DFT results

crystal	functional	result
Pm-3m YPd3(110) on Pnma LaLuO3(100)	r2SCAN+rVV10	interface dipole potential step ΔV 0.87 eV
cubic GaAs(111)B/cubic GaP(111)A stack, lattice match 4	r2SCAN+rVV10	interfacial dipole shift 0.45 eV
cuprite Cu2O(110)/cubic CdS(110) stack	r2SCAN+rVV10	interface dipole potential step ΔV -0.58 eV
tetragonal NbAs(001)/orthorhombic RuSb2(101) stack	r2SCAN+rVV10	interface dipole potential step ΔV -0.05 eV
F-43m SiGe(110) on P-4m2 HgCdTe2(100) [zincblende (110)]	r2SCAN+rVV10	interface dipole potential step ΔV 0.45 eV
cubic Fe(110)/half-Heusler NbFeSb(110) stack	r2SCAN+rVV10	interface dipole potential step ΔV 0.58 eV
P6222 NbGe2(0001) on I-42d SiO2(101)	r2SCAN+rVV10	interface dipole potential step ΔV -1.85 eV
Fm-3m YH2(110) on R-3m LaSb5O12(10-14)	r2SCAN+rVV10	interface dipole potential step ΔV -3.42 eV
rhombohedral B13C2(0001)/cubic AlAs(110) stack	r2SCAN+rVV10	interface dipole potential step ΔV 0.14 eV
AlB2-type ThNi2(0001)/monoclinic ScTaO4(010) stack	r2SCAN+rVV10	interface dipole potential step ΔV 1.03 eV
tetragonal Zr3GeO8(001)/trigonal CaCd2P2(0001) stack	r2SCAN+rVV10	interface dipole potential step ΔV -0.29 eV
bilayer with PdS2 on top of GaSe	r2SCAN+rVV10	potential step due to the interface dipole 0.057 eV
Fd-3m Gd2Ti2O7(100) on F-43m BN(100)	r2SCAN+rVV10	interface dipole potential step ΔV -1.85 eV
orthorhombic V2MoO8(010)/cubic GaAs(110) stack	r2SCAN+rVV10	interface dipole potential step ΔV 2.02 eV
orthorhombic IrSi(101)/wurtz-stannite Cu2CdSiSe4(010) stack	r2SCAN+rVV10	interface dipole potential step ΔV 0.68 eV
monoclinic BiSe2(100)/cubic BAs(110) stack	r2SCAN+rVV10	interface dipole potential step ΔV 0.20 eV